crystal	symmetry	theory	result
tetragonal GaNb4B	P4/mcc	DFT (r2SCAN)	Nb 4d orbital occupancy per atom 4.1; band center ε_4d − EF of occupied Nb states -2.08 eV; Ga 4s orbital occupancy per atom 1.0; band center ε_4s − EF of occupied Ga states -7.06 eV; Ga 4p orbital occupancy per atom 2.3; band center ε_4p − EF of occupied Ga states -2.92 eV
tetragonal AgPd5As	P4/mmm	DFT (r2SCAN)	As 4p orbital occupancy per atom 3.3; band center ε_4p − EF of occupied As states -5.09 eV
Ca4AsS2Br	I4/mmm	r2SCAN+rVV10	As 4s orbital occupancy per atom 1.7; centre of gravity of the occupied As 4s states with respect to the top of the valence band -8.97 eV; As 4p orbital occupancy per atom 5.1; centre of gravity of the occupied As 4p states with respect to the top of the valence band -0.66 eV; S 3p orbital occupancy per atom 5.4; centre of gravity of the occupied S 3p states with respect to the top of the valence band -2.37 eV
Hf3Ni2Ge3	Cmcm	DFT (r2SCAN)	Hf 5d orbital occupancy per atom 3.1; band center ε_5d − EF of occupied Hf states -2.49 eV; Ni 3d orbital occupancy per atom 8.9; band center ε_3d − EF of occupied Ni states -2.36 eV; Ge 4s orbital occupancy per atom 1.3; band center ε_4s − EF of occupied Ge states -9.64 eV
hexagonal CuPt2Mg3La3	P-62m	DFT (r2SCAN)	La 5d orbital occupancy per atom 2.5; band center ε_5d − EF of occupied La states -2.19 eV; La 4f orbital occupancy per atom 0.2; band center ε_4f − EF of occupied La states -1.96 eV; Pt 5d orbital occupancy per atom 9.0; band center ε_5d − EF of occupied Pt states -3.41 eV
RbCeCu2F8	I422	r2SCAN+U	Rb 4p orbital occupancy per atom 6.0; centre of gravity of the occupied Rb 4p states with respect to the top of the valence band -9.86 eV; Ce 5d orbital occupancy per atom 1.0; centre of gravity of the occupied Ce 5d states with respect to the top of the valence band -5.94 eV; Ce 4f orbital occupancy per atom 1.1; centre of gravity of the occupied Ce 4f states with respect to the top of the valence band -0.61 eV
BaAg2F8	I-4	DFT (r2SCAN)	Ag 4d orbital occupancy per atom 8.9; centre of gravity of the occupied Ag 4d states with respect to the top of the valence band -2.76 eV; Ba 5p orbital occupancy per atom 6.0; centre of gravity of the occupied Ba 5p states with respect to the top of the valence band -8.62 eV; F 2p orbital occupancy per atom 5.6; centre of gravity of the occupied F 2p states with respect to the top of the valence band -1.75 eV
triclinic C8H20AlNO	P-1	r2SCAN+rVV10	C 2p orbital occupancy per atom 3.2; centre of gravity of the occupied C 2p states with respect to the top of the valence band -4.14 eV; O 2p orbital occupancy per atom 4.7; centre of gravity of the occupied O 2p states with respect to the top of the valence band -4.41 eV
rhombohedral Ga2CoMn3V2	R3m	DFT (r2SCAN)	V 3d orbital occupancy per atom 3.9; band center ε_3d − EF of occupied V states -2.24 eV; Mn 3d orbital occupancy per atom 5.7; band center ε_3d − EF of occupied Mn states -2.91 eV; Co 3d orbital occupancy per atom 7.8; band center ε_3d − EF of occupied Co states -2.55 eV
MgScNpO6	P-31c	DFT (r2SCAN)	Sc 3d orbital occupancy per atom 1.1; centre of gravity of the occupied Sc 3d states with respect to the top of the valence band -2.67 eV; Np 6d orbital occupancy per atom 1.7; centre of gravity of the occupied Np 6d states with respect to the top of the valence band -3.65 eV; Np 5f orbital occupancy per atom 3.5; centre of gravity of the occupied Np 5f states with respect to the top of the valence band -2.12 eV
hexagonal Al2Mg	P6_3/mmc	DFT (r2SCAN)	Al 3p orbital occupancy per atom 2.5; band center ε_3p − EF of occupied Al states -3.82 eV
monoclinic AlBi2S4Cl	C2/m	r2SCAN+rVV10	Cl 3p orbital occupancy per atom 5.5; centre of gravity of the occupied Cl 3p states with respect to the top of the valence band -2.32 eV